Calculated properties

Calculations on ReRu (Pm-3m) with SevenNet-l3i5 (machine-learned potential) yield an energy relative to the P-3m1 phase of 244.5 meV/atom. Calculations on monoclinic bismuth monoselenide (P2$_{1}$/c, no. 14) with LDA (remark: doubtful: it includes the strain energy of another functional's geometry) yield an energy relative to the P-3m1 phase of 136.4 meV/atom.